Compound  Case  Functional  Remark  Hill bulk modulus [GPa]  Hill shear modulus [GPa]
(Gd,Ti):Hf0.5Zr0.5O2, tetragonal P42/nmc, 6.25% Gd plus 3.12% Ti cation-site substitution with compensating vacancies on 1.56% of O sites  zero pressure, one Zr15Hf14Gd2TiO63 SQS  r2SCAN+rVV10  not checked against measurements  201  66
polar orthorhombic (Pca21) Hf0.75Zr0.25O2 with Ge on 3.12% of the cation sites  stress-free, one quasi-random Hf23Zr8GeO64 cell  GGA-PBEsol  not checked against measurements  207  105